Calculated properties

Crystal & Symmetry & System & Theory & Result \\
\hline
Ga$_2$Al$_3$AsSb$_4$ & #8 & -2% uniaxial strain along [010] & hybrid DFT (HSE06) & computed energy band gap 1.1 eV \\
Ge2H6O2S & Cmcm & - & MS0 & computed energy band gap 3.6 eV \\
cadmium dichloride (CdCl$_2$) & - & ultrathin sheet & hybrid DFT (HSE06) & ionization potential (IP) 8.9 eV \\
Eu$_2$Zn$_7$Al & #115 & +1% uniaxial strain along [110] & DFT (PBEsol) & net magnetization 1.4 Bohr magnetons per atom \\